Computed values

| compound | symmetry | method | surface energy per unit area [J m⁻²] |
|---|---|---|---|
| rhombohedral ScHf2NbCo8(01-18) | R3m | DFT (r2SCAN) | 2.49 |
| orthorhombic MnPd4(1 5 1) | Cmmm | DFT (r2SCAN) | 1.52 |